Crystal & Symmetry & Case & observed & Functional & Remark & Result \\
\hline
Ag₃AuIn₂La₂Mg₂ & C2 & on the lattice of Mg2La2Ag3AuAl2 & - & r2SCAN+SOC & - & density of electronic states g(E) within roughly 0.2 eV on either side of the Fermi level 0.672 states/eV per atom \\
ZnSiO3 & R3c & - & - & r2SCAN+D3(BJ) & - & reciprocal of the direction-averaged inverse hole effective mass 1.980 mₑ \\
Mg2V2O7 & C2/m & - & Mg2V2O7 (triclinic, P-1): formation enthalpy = -2835.9 kJ/mol (298 K) & SCAN+rVV10 & - & formation energy from the elements -2.9 eV/atom \\
Cs2Mg2PAs & P4mm & - & - & r²SCAN & doubtful & reciprocal of the direction-averaged inverse hole effective mass 0.825 mₑ \\
Ca₂Mg₃Pd₂ & C2/m & -1% biaxial strain in the (001) plane & - & PET-OMat-S (machine-learned potential) & - & mean atomic volume 23 Å³ per atom \\
Ca₃CdRu₂Zn₆ & R3m & - & - & r²SCAN & - & formation energy from the elements -0.2 eV/atom \\
Ni₂SnZr & P6₃/mmc & on the lattice of ZrNi2Al & - & GGA-PBEsol & - & basal-plane resistivity due to electron-phonon scattering at room temperature 20.57 μΩ·cm; phonon-induced electrical resistivity in the c direction at room temperature 61.60 μΩ·cm; electron-phonon coupling strength λ 0.319; electronic mean free path at room temperature 6.604 nm \\
V5Mo3 & Pmm2 & - & - & GGA-PBEsol & - & compression modulus 227 GPa \\